| crystal | space group | system | theory | volume [Å³/atom] |
|---|---|---|---|---|
| Al1 Mg2 Y1 | Fm3̄m | - | WC | 21.6 |
| L12 NbCo₃ | Pm3̄m | - | PET-MAD-S 1.6 (machine-learned potential) | 11.7 |
| Br2 Cl4 H1 Os1 | C2/m | (100) in-plane biaxial strain of -3% | r2SCAN+D3(BJ) | 23.4 |
| TaNbSi3C5 | P3m1 | +2% uniaxial strain along [1-100] | PBEsol | 12.0 |
| Au2 In2 Sn3 | I4/mmm | - | PET-OMat-S (machine-learned potential) | 24.7 |
| NiPdSn2 | P21/m | - | r2SCAN | 17.7 |
| Hg6 Mg2 S5 Se3 | P3m1 | - | PET-OMat-S (machine-learned potential) | 27.4 |
| Ag1 Co1 Cu2 | P2/m | - | LDA | 12.1 |